Simulation summary

According to r2SCAN with HSE06's shift, amorphous Sn0.53In0.36Zn0.11O1.71 (remark: a learned potential made the glass) has a n(633 nm) of 2.102.
According to r2SCAN with HSE06's shift, amorphous SiLaOxNy (Si:La = 89:11, O:N = 13:87) (remark: a learned potential made the glass) has a n(633 nm) of 2.045.
According to r2SCAN with HSE06's shift, amorphous In54Sn24Zn14Si8 oxide (remark: a learned potential made the glass) has a n(633 nm) of 2.049.
At the r2SCAN with HSE06's shift level, amorphous Sn0.63Zn0.18In0.14Ga0.05O1.725 (remark: a learned potential made the glass) shows a n(633 nm) of 2.078.
At the r2SCAN with HSE06's shift level, amorphous Zn0.71Zr0.29O1.29 (remark: a learned potential made the glass) shows a n(633 nm) of 2.069.
According to r2SCAN with HSE06's shift, amorphous In0.66Zn0.34O1.33 (remark: a learned potential made the glass) has a n(633 nm) of 2.151.
According to r2SCAN with HSE06's shift, amorphous Si–B–C–N (34 at.% Si, 9 at.% B, 28 at.% C and 29 at.% N, mass density 2.743 g cm⁻³) (remark: a learned potential made the glass; this method failed a lab check: refractive index) has a n(633 nm) of 2.502.
According to r2SCAN with HSE06's shift, amorphous Si89N11 at 2.416 g/cm³ (remark: a learned potential made the glass; this method failed a lab check: refractive index) has a n(633 nm) of 4.140.